DFT results

crystal	symmetry	method	result
In<sub>4</sub>S<sub>7</sub>SeZn<sub>2</sub>	Pm, #6	r²SCANh	calculated band-gap energy 1.2 eV
Cd<sub>3</sub>Hg<sub>2</sub>MgS<sub>6</sub>	Cm, #8	r2SCAN	unit-cell edge length a 13.72 angstrom; cell length b 4.149 angstrom; unit cell dimension c 11.70 angstrom